## C2/m CuAl(001) on C2/m Ga2O3(100)
r²SCAN+rVV10 with HSE06 band edges results
remark: this method failed a lab check: a barrier's change between two metals on one substrate
n-type Schottky barrier: -0.03 eV
p-type Schottky barrier: 4.20 eV

## K₂HgO₂ (001)/PdF₄ (010) stack
r²SCAN+rVV10 results
interface separation energy: 1.46 J/m²
shortest nearest-neighbor distance across the interface: 2.53 Å
dipole-induced potential shift at the interface: -7.10 eV

## Pm-3m TbMg(110) on Pnma BaCu2Se2(001)
r²SCAN+rVV10 with HSE06 band edges results
remark: this method failed a lab check: a barrier's change between two metals on one substrate; 4f levels left out
n-type Schottky barrier: 0.54 eV
p-type Schottky barrier: 1.14 eV

## In (101)/Bi₂O₃ (010) interface
r²SCAN+rVV10 with HSE06 band edges results
remark: this method failed a lab check: a barrier's change between two metals on one substrate
p-type Schottky barrier: 2.51 eV

## film of Re (0001) on TaN-ended Ta₂N (112̄1)
r²SCAN+rVV10 results
work of interfacial separation per unit area: 4.71 J/m²
Wad (capped at 2γ_metal): 4.71 J/m²
contact angle: 62 °
interfacial distance: 2.22 Å

## film of Sr (111) on Ta₃N₅ (110)
r²SCAN+rVV10 with HSE06 band edges results
n-type Schottky barrier: 0.17 eV

## cubic ZrO₂ (110)/RbCl (100) stack
r²SCAN+rVV10 results
interface separation energy: 0.45 J/m²
shortest nearest-neighbor distance across the interface: 2.73 Å
dipole-induced potential shift at the interface: 0.98 eV

## SiTe₂ (0001)/Sr₃SiO₅ (110) stack
r²SCAN+rVV10 results
shortest nearest-neighbor distance across the interface: 1.93 Å
dipole-induced potential shift at the interface: 1.41 eV

## RuSb₂ (010)/KCl (100) stack
r²SCAN+rVV10 results
interface separation energy: 0.22 J/m²
shortest nearest-neighbor distance across the interface: 3.85 Å
dipole-induced potential shift at the interface: 0.39 eV

## CoAl(110) on HfO2(101) (tetragonal zirconia structure)
r²SCAN+rVV10 results
remark: this method failed a lab check: a work of adhesion's change between two substrates
work of interfacial separation per unit area: 1.33 J/m²
Wad (capped at 2γ_metal): 1.33 J/m²
contact angle: 120 °

## Co₂MnSi (110)/KNbO₃ (010) stack
r²SCAN+rVV10 results
shortest nearest-neighbor distance across the interface: 1.89 Å
dipole-induced potential shift at the interface: 0.56 eV

## Pmn21 Ag3AsS4(010) on P-3m1 ZrS2(0001)
r²SCAN+rVV10 with HSE06 band edges results
VBM of the film relative to the substrate: 0.89 eV
CBM of the film relative to the substrate: 0.81 eV

## film of Ni (001) on Nb₂O₅ (110)
r²SCAN+rVV10 with HSE06 band edges results
n-type Schottky barrier: 0.71 eV

## Ba₃In₂O₆ (001)/tetragonal PbTiO₃ (210) stack
r²SCAN+rVV10 results
shortest nearest-neighbor distance across the interface: 1.93 Å
dipole-induced potential shift at the interface: -1.61 eV

## Mg (0001)/Ge₂Sb₂Te₅ (0001) interface
r²SCAN+rVV10 with HSE06 band edges results
remark: this method failed a lab check: a barrier's change between two metals on one substrate
n-type Schottky barrier: -0.12 eV
p-type Schottky barrier: 0.46 eV

## TaN (100)/ML ZrSe₃
r²SCAN+rVV10 with HSE06 band edges results
remark: the sheet didn't stay whole; this method failed a lab check: a barrier's change between two contacts, against spectra
n-type Schottky barrier: 0.261 eV
p-type Schottky barrier: 0.963 eV

## amorphous Sr0.5Ta0.5O1.07N0.46 on 4H-SiC
r²SCAN with hybrid band edges results
remark: a learned potential made the glass
valence band discontinuity (barrier for holes): 1.297 eV

## film of Ag (001) on diamond-type C (001)
r²SCAN+rVV10 with HSE06 band edges results
n-type Schottky barrier: 4.17 eV

## film of Ca (111) on Ti₂N (111)
r²SCAN+rVV10 results
work of interfacial separation per unit area: 1.46 J/m²
Wad (capped at 2γ_metal): 1.12 J/m²
contact angle: 0 °
interfacial distance: 2.55 Å

## monolayer WSe2 on Cu3Au(111)
r²SCAN+rVV10 results
rigid work of separation: 0.592 J/m²
interlayer distance: 2.845 Å
contact work function: 5.206 eV
vacuum level shift on adding the 2D layer: -0.980 eV

## GaAs₀.₈₇₅P₀.₁₂₅/AlAs₀.₅P₀.₅ heterostructure grown on GaAs(001)
HSE06+SOC results
CBM of the second layer relative to the first layer: -0.200 eV
VBM of the first layer relative to the second layer: 0.722 eV
calculated band gap of the first layer: 1.401 eV
calculated band gap of the second layer: 1.923 eV

## BaF₂ (111)/hexagonal Co (0001) stack
r²SCAN+rVV10 results
remark: this method missed its lab check
zero-frequency relative permittivity of the film in the normal direction: 7.38

## Fm-3m CaF2(111) on Cmcm CaSO4(001)
r²SCAN+rVV10 with HSE06 band edges results
VBM of the film relative to the substrate: -1.73 eV
CBM of the film relative to the substrate: -0.46 eV

## Hf (101̄1)/AlInP₂ (100) [zincblende (110)] stack
r²SCAN+rVV10 results
shortest nearest-neighbor distance across the interface: 2.69 Å
dipole-induced potential shift at the interface: -0.26 eV